| Compound | Space group | Case | Theory | Average surface formation energy [J m-2] | Offset of the empty surface band minimum below the bulk CBM [eV] | Azimuthally averaged mean surface stress (tensile > 0) [N/m] |
|---|---|---|---|---|---|---|
| Ca4Nb2O9 | P21/c | (001) surface, ending in half a plane of Ca over O | DFT (r2SCAN) | 1.21 | 0.74 | -0.2 |